Formula, Symmetry, Functional, Average volume per atom [Å³ per atom]
Mo2W3C5, Amm2, PBEsol, 10.2